compound & space group & method & remark & energy of mixing from TiO and ZrO in the P-62m structure [meV/atom] \\
\hline
ordered Zr$_{0.5}$Ti$_{0.5}$O & P321 & WC & doubtful: it includes the strain energy of another functional's geometry & 41.35 \\
Zr$_{5}$TiO$_{6}$ & P$\bar{6}$ & WC & doubtful: it includes the strain energy of another functional's geometry & 21.48 \\
ZrTi$_{5}$O$_{6}$ & P$\bar{6}$ & WC & doubtful: it includes the strain energy of another functional's geometry & 21.88 \\